Calculated properties

- H-Si(100)(2×1) with one Si-H bond on each dimer atom, one impact of a neutral 5 eV H atom, incident along the surface normal, aim point 0.1 Å from the topmost Si, trajectory 0.58 Å from H (1.4 Å above the top) and 0.10 Å from a top Si, T = 0 K, depth measured down from the topmost host atom (negative above): r²SCAN molecular dynamics (remark: the total energy wasn't well conserved; one trajectory, not a mean) substrate kinetic energy Ek at 0.3 fs 0.00 eV, substrate kinetic energy Ek at 2.3 fs 0.00 eV, substrate kinetic energy Ek at 4.4 fs 0.00 eV, substrate kinetic energy Ek at 6.4 fs 0.03 eV, substrate kinetic energy Ek at 8.7 fs 0.35 eV, substrate kinetic energy Ek at 11.5 fs 1.13 eV